| Crystal | Symmetry | Case | Functional | Remark | Result |
|---|---|---|---|---|---|
| monoclinic gallium(III) oxide | - | substitutional S on the O site (S_O), 3-fold O site (2 Ga_oct neighbors), q = 0, n_def = 1e20 cm⁻³ | HSE06 (partly with r2SCAN force constants) + T-matrix and Boltzmann transport | the same calculation in r2SCAN missed its lab check; the longest shear waves are probably too slow | mean phonon-defect scattering rate τ⁻¹ at a frequency of 1 THz 0.081 ns⁻¹ |
| boron nitride (BN) | F-43m | interstitial H (H_i), q = +1, n_def = 1 × 10²⁰ cm⁻³, no scattering by free carriers | r2SCAN + T-matrix and Boltzmann transport | this method missed its lab check on dopants that give free carriers; the defect's scattering is probably a little low; rough, as an atom is too loosely held to be harmonic | mean phonon-defect scattering rate τ⁻¹ at a frequency of 3 THz 0.20 ns⁻¹; mean phonon-defect scattering rate τ⁻¹ at a frequency of 4 THz 0.74 ns⁻¹; mean phonon-defect scattering rate τ⁻¹ at a frequency of 6 THz 6.3 ns⁻¹; mean phonon-defect scattering rate τ⁻¹ at a frequency of 8 THz 62 ns⁻¹; mean phonon-defect scattering rate τ⁻¹ at a frequency of 12 THz 110 ns⁻¹; mean phonon-defect scattering rate τ⁻¹ at a frequency of 16 THz 55 ns⁻¹ |
| zinc-blende AlAs | F-43m | C on Al's site, charge -1, no free-carrier scattering, 1e20 defects/cm³ | r2SCAN + T-matrix and Boltzmann transport | this method missed its lab check on dopants that give free carriers; the defect's scattering is probably a little low | mean phonon-defect scattering rate τ⁻¹ at a frequency of 0.5 THz 0.046 ns⁻¹; mean phonon-defect scattering rate τ⁻¹ at a frequency of 1 THz 0.84 ns⁻¹; mean phonon-defect scattering rate τ⁻¹ at a frequency of 1.5 THz 5.3 ns⁻¹; mean phonon-defect scattering rate τ⁻¹ at a frequency of 2 THz 22 ns⁻¹; mean phonon-defect scattering rate τ⁻¹ at a frequency of 3 THz 35 ns⁻¹; mean phonon-defect scattering rate τ⁻¹ at a frequency of 4 THz 35 ns⁻¹ |
| 4H-silicon carbide | - | substitutional Mo on the C site (Mo_C), 4H, 1×10²⁰ cm⁻³ of neutral Mo_C(h), relaxed off-center, Mo_i–V_C-like | r2SCAN + T-matrix and Boltzmann transport | this method missed its lab check | mean phonon-defect scattering rate τ⁻¹ at a frequency of 2 THz 1.2 ns⁻¹; mean phonon-defect scattering rate τ⁻¹ at a frequency of 3 THz 8.6 ns⁻¹; mean phonon-defect scattering rate τ⁻¹ at a frequency of 4 THz 59 ns⁻¹; mean phonon-defect scattering rate τ⁻¹ at a frequency of 6 THz 320 ns⁻¹; mean phonon-defect scattering rate τ⁻¹ at a frequency of 8 THz 210 ns⁻¹; mean phonon-defect scattering rate τ⁻¹ at a frequency of 12 THz 170 ns⁻¹ |
| rutile stannic oxide | P42/mnm | substitutional Fe on the Sn site (Fe_Sn), defect density 1e20 cm-3, +1 charge state, 3 unpaired spins, electron-phonon scattering not included | r2SCAN + T-matrix and Boltzmann transport | this method missed its lab check on dopants that give free carriers; the defect's scattering is probably a little low; leaves out scattering by the defect's spin or reorientation; the change in the bonds probably reaches beyond the atoms calculated | mean phonon-defect scattering rate τ⁻¹ at a frequency of 1.5 THz 0.56 ns⁻¹; mean phonon-defect scattering rate τ⁻¹ at a frequency of 2 THz 2.0 ns⁻¹; mean phonon-defect scattering rate τ⁻¹ at a frequency of 3 THz 27 ns⁻¹; mean phonon-defect scattering rate τ⁻¹ at a frequency of 4 THz 52 ns⁻¹; mean phonon-defect scattering rate τ⁻¹ at a frequency of 6 THz 77 ns⁻¹; mean phonon-defect scattering rate τ⁻¹ at a frequency of 8 THz 100 ns⁻¹ |
| cubic diamond (carbon) | - | interstitial As (As_i), 1 × 10²⁰ cm⁻³ defects in the +2 charge state, 1 unpaired electron each, excluding scattering by free carriers | PBEsol (partly with r2SCAN force constants) + T-matrix and Boltzmann transport | the same calculation in r2SCAN missed its lab check on dopants that give free carriers; leaves out scattering by the defect's spin or reorientation; from a small supercell, whose images affect the defect strongly | mean phonon-defect scattering rate τ⁻¹ at a frequency of 4 THz 5.2 ns⁻¹; mean phonon-defect scattering rate τ⁻¹ at a frequency of 6 THz 310 ns⁻¹; mean phonon-defect scattering rate τ⁻¹ at a frequency of 8 THz 550 ns⁻¹; mean phonon-defect scattering rate τ⁻¹ at a frequency of 12 THz 310 ns⁻¹; mean phonon-defect scattering rate τ⁻¹ at a frequency of 16 THz 190 ns⁻¹; mean phonon-defect scattering rate τ⁻¹ at a frequency of 24 THz 160 ns⁻¹ |
| zinc blende boron phosphide | F-43m | phosphorus vacancies, q = +1, n_def = 1 × 10²⁰ cm⁻³, no scattering by free carriers | PBEsol (partly with r2SCAN force constants) + T-matrix and Boltzmann transport | the same calculation in r2SCAN missed its lab check on dopants that give free carriers; from a small supercell, whose images affect the defect strongly; a lower structure may have been missed; this charge state may not be the stable one | mean phonon-defect scattering rate τ⁻¹ at a frequency of 1.5 THz 0.36 ns⁻¹; mean phonon-defect scattering rate τ⁻¹ at a frequency of 2 THz 1.2 ns⁻¹; mean phonon-defect scattering rate τ⁻¹ at a frequency of 3 THz 6.7 ns⁻¹; mean phonon-defect scattering rate τ⁻¹ at a frequency of 4 THz 26 ns⁻¹; mean phonon-defect scattering rate τ⁻¹ at a frequency of 6 THz 180 ns⁻¹; mean phonon-defect scattering rate τ⁻¹ at a frequency of 8 THz 170 ns⁻¹ |
| magnesia (MgO) | Fm-3m | substitutional C on the O site (C_O), charge state +4, off-site C (interstitial–vacancy-like), free-carrier scattering neglected, defect concentration 1×10²⁰ cm⁻³ | r2SCAN + T-matrix and Boltzmann transport | this method missed its lab check on dopants that give free carriers; the defect's scattering is probably a little low | mean phonon-defect scattering rate τ⁻¹ at a frequency of 2 THz 12 ns⁻¹; mean phonon-defect scattering rate τ⁻¹ at a frequency of 3 THz 52 ns⁻¹; mean phonon-defect scattering rate τ⁻¹ at a frequency of 4 THz 160 ns⁻¹; mean phonon-defect scattering rate τ⁻¹ at a frequency of 6 THz 250 ns⁻¹; mean phonon-defect scattering rate τ⁻¹ at a frequency of 8 THz 320 ns⁻¹; mean phonon-defect scattering rate τ⁻¹ at a frequency of 12 THz 330 ns⁻¹ |
| zinc-blende InP | F-43m | interstitial H, charge +1, no free-carrier scattering, 1e20 defects/cm³ | HSE06 (partly with r2SCAN force constants) + T-matrix and Boltzmann transport | the same calculation in r2SCAN missed its lab check on dopants that give free carriers; the defect's scattering is probably a little low; rough, as an atom is too loosely held to be harmonic | mean phonon-defect scattering rate τ⁻¹ at a frequency of 0.5 THz 0.18 ns⁻¹; mean phonon-defect scattering rate τ⁻¹ at a frequency of 1 THz 8.3 ns⁻¹; mean phonon-defect scattering rate τ⁻¹ at a frequency of 1.5 THz 97 ns⁻¹; mean phonon-defect scattering rate τ⁻¹ at a frequency of 2 THz 45 ns⁻¹; mean phonon-defect scattering rate τ⁻¹ at a frequency of 3 THz 38 ns⁻¹ |
| zincite (zinc(II) oxide) | - | interstitial Li (Li_i), q = +1, n_def = 1 × 10²⁰ cm⁻³, no scattering by free carriers | HSE06 (partly with r2SCAN force constants) + T-matrix and Boltzmann transport | the same calculation in r2SCAN missed its lab check on dopants that give free carriers; the defect's scattering is probably a little low; the longest shear waves are probably too slow | mean phonon-defect scattering rate τ⁻¹ at a frequency of 0.5 THz 0.011 ns⁻¹; mean phonon-defect scattering rate τ⁻¹ at a frequency of 1 THz 0.19 ns⁻¹ |
| zinc blende boron arsenide | - | substitutional P on the B site (P_B), q = +2, n_def = 1 × 10²⁰ cm⁻³, no scattering by free carriers | PBEsol (partly with r2SCAN force constants) + T-matrix and Boltzmann transport | the same calculation in r2SCAN missed its lab check on dopants that give free carriers; from a small supercell, whose images affect the defect strongly | mean phonon-defect scattering rate τ⁻¹ at a frequency of 1.5 THz 0.077 ns⁻¹; mean phonon-defect scattering rate τ⁻¹ at a frequency of 2 THz 0.30 ns⁻¹; mean phonon-defect scattering rate τ⁻¹ at a frequency of 3 THz 3.2 ns⁻¹; mean phonon-defect scattering rate τ⁻¹ at a frequency of 4 THz 47 ns⁻¹; mean phonon-defect scattering rate τ⁻¹ at a frequency of 6 THz 31 ns⁻¹; mean phonon-defect scattering rate τ⁻¹ at a frequency of 8 THz 16 ns⁻¹ |
| cubic gallium(III) arsenide | - | substitutional Hf on the Ga site (Hf_Ga), q = +1, n_def = 1 × 10²⁰ cm⁻³, no scattering by free carriers | PBEsol (partly with r2SCAN force constants) + T-matrix and Boltzmann transport | the same calculation in r2SCAN missed its lab check on dopants that give free carriers; the defect's scattering is probably a little low; from a small supercell, whose images affect the defect strongly | mean phonon-defect scattering rate τ⁻¹ at a frequency of 0.5 THz 0.15 ns⁻¹; mean phonon-defect scattering rate τ⁻¹ at a frequency of 1 THz 4.2 ns⁻¹; mean phonon-defect scattering rate τ⁻¹ at a frequency of 1.5 THz 120 ns⁻¹; mean phonon-defect scattering rate τ⁻¹ at a frequency of 2 THz 94 ns⁻¹; mean phonon-defect scattering rate τ⁻¹ at a frequency of 3 THz 46 ns⁻¹; mean phonon-defect scattering rate τ⁻¹ at a frequency of 4 THz 18 ns⁻¹ |
| monoclinic HfO2 | P21/c | Y on Hf's site, charge -1, no free-carrier scattering, 1e20 defects/cm³ | PBEsol (partly with r2SCAN force constants) + T-matrix and Boltzmann transport | the same calculation in r2SCAN missed its lab check on dopants that give free carriers; the defect's scattering is probably a little low; the host's anharmonic force constants fit less well than usual | mean phonon-defect scattering rate τ⁻¹ at a frequency of 1.5 THz 0.78 ns⁻¹; mean phonon-defect scattering rate τ⁻¹ at a frequency of 2 THz 2.2 ns⁻¹; mean phonon-defect scattering rate τ⁻¹ at a frequency of 3 THz 11 ns⁻¹; mean phonon-defect scattering rate τ⁻¹ at a frequency of 4 THz 43 ns⁻¹; mean phonon-defect scattering rate τ⁻¹ at a frequency of 6 THz 50 ns⁻¹; mean phonon-defect scattering rate τ⁻¹ at a frequency of 8 THz 73 ns⁻¹ |
| wurtzite aluminum nitride | - | substitutional Fe on the Al site (Fe_Al), neutral defect with 5 unpaired electrons, concentration 1 × 10²⁰ cm⁻³ | HSE06 (partly with r2SCAN force constants) + T-matrix and Boltzmann transport | the same calculation in r2SCAN missed its lab check; leaves out scattering by the defect's spin or reorientation | mean phonon-defect scattering rate τ⁻¹ at a frequency of 2 THz 0.24 ns⁻¹; mean phonon-defect scattering rate τ⁻¹ at a frequency of 3 THz 1.6 ns⁻¹; mean phonon-defect scattering rate τ⁻¹ at a frequency of 4 THz 8.3 ns⁻¹; mean phonon-defect scattering rate τ⁻¹ at a frequency of 6 THz 160 ns⁻¹; mean phonon-defect scattering rate τ⁻¹ at a frequency of 8 THz 64 ns⁻¹; mean phonon-defect scattering rate τ⁻¹ at a frequency of 12 THz 55 ns⁻¹ |
| zinc blende indium(III) arsenide | F-43m | substitutional Se on the As site (Se_As), q = +1, n_def = 1 × 10²⁰ cm⁻³, no scattering by free carriers | HSE06 (partly with r2SCAN force constants) + T-matrix and Boltzmann transport | the same calculation in r2SCAN missed its lab check on dopants that give free carriers; the defect's scattering is probably a little low | mean phonon-defect scattering rate τ⁻¹ at a frequency of 0.5 THz 0.0063 ns⁻¹; mean phonon-defect scattering rate τ⁻¹ at a frequency of 1 THz 0.34 ns⁻¹; mean phonon-defect scattering rate τ⁻¹ at a frequency of 1.5 THz 6.4 ns⁻¹; mean phonon-defect scattering rate τ⁻¹ at a frequency of 2 THz 7.5 ns⁻¹ |
| indium gallium zinc oxide (ZnInGaO4) | R3m | substitutional W on the Zn site (W_Zn), ordered model, q = +4, n_def = 1×10²⁰ cm⁻³, without phonon-carrier scattering | r2SCAN + T-matrix and Boltzmann transport | this method missed its lab check on dopants that give free carriers; the defect's scattering is probably a little low; the real, disordered material conducts heat much less well | mean phonon-defect scattering rate τ⁻¹ at a frequency of 0.5 THz 0.13 ns⁻¹; mean phonon-defect scattering rate τ⁻¹ at a frequency of 1 THz 2.4 ns⁻¹; mean phonon-defect scattering rate τ⁻¹ at a frequency of 1.5 THz 17 ns⁻¹; mean phonon-defect scattering rate τ⁻¹ at a frequency of 2 THz 130 ns⁻¹; mean phonon-defect scattering rate τ⁻¹ at a frequency of 3 THz 150 ns⁻¹; mean phonon-defect scattering rate τ⁻¹ at a frequency of 4 THz 180 ns⁻¹ |
| silicon-I | - | substitutional Ir (Ir_Si), q = +1, n_def = 1 × 10²⁰ cm⁻³, no scattering by free carriers | HSE06 (partly with r2SCAN force constants) + T-matrix and Boltzmann transport | the same calculation in r2SCAN missed its lab check on dopants that give free carriers; from a small supercell, whose images affect the defect strongly | mean phonon-defect scattering rate τ⁻¹ at a frequency of 1 THz 1.3 ns⁻¹; mean phonon-defect scattering rate τ⁻¹ at a frequency of 1.5 THz 13 ns⁻¹; mean phonon-defect scattering rate τ⁻¹ at a frequency of 2 THz 230 ns⁻¹; mean phonon-defect scattering rate τ⁻¹ at a frequency of 3 THz 95 ns⁻¹; mean phonon-defect scattering rate τ⁻¹ at a frequency of 4 THz 82 ns⁻¹; mean phonon-defect scattering rate τ⁻¹ at a frequency of 6 THz 92 ns⁻¹ |
| zinc-blende AlP | F-43m | N on P's site, neutral, 1e20 defects/cm³ | r2SCAN + T-matrix and Boltzmann transport | this method missed its lab check | mean phonon-defect scattering rate τ⁻¹ at a frequency of 1 THz 0.029 ns⁻¹; mean phonon-defect scattering rate τ⁻¹ at a frequency of 1.5 THz 0.20 ns⁻¹; mean phonon-defect scattering rate τ⁻¹ at a frequency of 2 THz 0.88 ns⁻¹; mean phonon-defect scattering rate τ⁻¹ at a frequency of 3 THz 7.9 ns⁻¹; mean phonon-defect scattering rate τ⁻¹ at a frequency of 4 THz 37 ns⁻¹; mean phonon-defect scattering rate τ⁻¹ at a frequency of 6 THz 130 ns⁻¹ |
| wurtzite gallium(III) nitride | - | nitrogen vacancies, q = +3, n_def = 1 × 10²⁰ cm⁻³, no scattering by free carriers | r2SCAN + T-matrix and Boltzmann transport | this method missed its lab check on dopants that give free carriers; the defect's scattering is probably a little low; a lower structure may have been missed; this charge state may not be the stable one | mean phonon-defect scattering rate τ⁻¹ at a frequency of 1 THz 0.26 ns⁻¹; mean phonon-defect scattering rate τ⁻¹ at a frequency of 1.5 THz 1.5 ns⁻¹; mean phonon-defect scattering rate τ⁻¹ at a frequency of 2 THz 5.2 ns⁻¹; mean phonon-defect scattering rate τ⁻¹ at a frequency of 3 THz 65 ns⁻¹; mean phonon-defect scattering rate τ⁻¹ at a frequency of 4 THz 130 ns⁻¹; mean phonon-defect scattering rate τ⁻¹ at a frequency of 6 THz 78 ns⁻¹ |
| alpha-aluminum oxide | R-3c | substitutional Sr on the Al site (Sr_Al), charge state -1, off-center Sr, free-carrier scattering neglected, defect concentration 1×10²⁰ cm⁻³ | HSE06 (partly with r2SCAN force constants) + T-matrix and Boltzmann transport | the same calculation in r2SCAN missed its lab check on dopants that give free carriers; the defect's scattering is probably a little low | mean phonon-defect scattering rate τ⁻¹ at a frequency of 2 THz 1.5 ns⁻¹; mean phonon-defect scattering rate τ⁻¹ at a frequency of 3 THz 20 ns⁻¹; mean phonon-defect scattering rate τ⁻¹ at a frequency of 4 THz 170 ns⁻¹; mean phonon-defect scattering rate τ⁻¹ at a frequency of 6 THz 150 ns⁻¹; mean phonon-defect scattering rate τ⁻¹ at a frequency of 8 THz 150 ns⁻¹; mean phonon-defect scattering rate τ⁻¹ at a frequency of 12 THz 220 ns⁻¹ |